Simulation summary

1. Pb3SnTi2O9 (space group P1), neutral Pb vacancy (V_Pb) (3-fold site), 45-site supercell: DFT-PBE theoretical width of the largest electronic gap close to EF 1.810 eV, theoretical ε(lowest unoccupied) − ε(highest occupied) 0.651 eV
2. AlInGa4P3As3 (space group P1): DFT-PBEsol effective mass of electrons 0.08 m_0
3. InGa2As3(11-20) slab (space group P3m1), slab thickness = 4.1 Å: optB88-vdW electron affinity (EA) 3.61 eV
4. AlBNSb(11-20) slab (space group R3m), slab thickness = 8.5 Å: PET-OMat-S (machine-learned potential) surface formation energy 0.37 J/m2
5. MgCdZnO3 (space group Cm), neutral Cd vacancy (site 2 of 2), 36-atom cell, from the pure elements: MACE-MPA-0 (machine-learned potential) defect formation energy 3.50 eV
6. InAl2P2As(100) slab (space group Imm2), slab thickness = 6.0 Å: PBE0@PBE IP 6.18 eV
7. TaW2N3 (space group P-6m2), (11-20) surface, 5.8 Å film: rev-vdW-DF2 vacuum work function 4.77 eV
8. CoCuAl2(010) slab (space group Cmmm), slab thickness = 5.6 Å: DFT-r2SCAN vacuum work function 4.51 eV
9. aluminum orthotantalate(110) slab (space group I41md), slab thickness = 6.9 Å: vdW-DF-C09 IP 7.95 eV
10. Lu4SO5 (space group C2): MACE-MPA-0+D3(BJ) (machine-learned potential) cell volume per atom 14.7 Å³/atom
11. Cd2MgHgS2Se2 (space group Pm): DFT-PBE theoretical energy gap 0.74 eV
12. ordered CoAl0.25Ga0.75 (space group Im-3m): DFT-PBE density of electronic states g(E) within roughly 0.4 eV on either side of the Fermi level 0.560 states/eV per atom, isotropic shear modulus μ (Hill approximation) 76.65 GPa, VRH-averaged elastic modulus E 201.2 GPa, Γ-point frequency of the computational cell's topmost phonon branch 333.4 cm-1, ΔH_mix relative to CoGa (Pm-3m) and CoAl (Pm-3m) -0.331 meV/atom, Poisson's ratio (Voigt–Reuss–Hill average) 0.312